Calculated properties

Crystal	Symmetry	System	Theory	Electronic DOS in a window of about ±0.4 eV centered on the Fermi energy [states/eV per atom]
BaPdGeSi₂	No. 107	neutral Pd-site vacancy (VPd), supercell size: 45 atoms	DFT (LDA)	0.365